DFT results

## PdSnTe4 in #12
r2SCAN+D3(BJ) results
density: 7.152 g/cm^3
mean nearest-neighbour distance: 2.749 Å
a-axis length: 12.11 Å
b-axis lattice constant: 4.108 Å
c: 6.969 Å
β (conventional cell): 100.0 deg

## NaSbTe2 in P4mm
DFT-PBEsol results
density: 5.414 g/cm^3
mean nearest-neighbour distance: 2.924 Å
a-axis length: 4.363 Å
c: 6.443 Å
⟨dNN⟩ (Na site, 6-fold coordination): 3.131 Å
measured: NaSbTe2 (cubic, Fm-3m): density 5.24 g/cm³ (X-ray density, metastable, quenched)

## RbCdBiBr3Cl3 in P1
DFT-PBEsol results
density: 3.949 g/cm^3
mean nearest-neighbour distance: 2.751 Å
a-axis length: 7.077 Å
b-axis lattice constant: 7.078 Å
c: 7.283 Å
⟨dNN⟩ (Bi site, 6-fold coordination): 2.788 Å

## ZrWS4 in #10
r2SCAN+D3(BJ) results
density: 5.633 g/cm^3
mean nearest-neighbour distance: 2.453 Å
a-axis length: 5.857 Å
b-axis lattice constant: 3.414 Å
c: 5.945 Å
β (conventional cell): 90.36 deg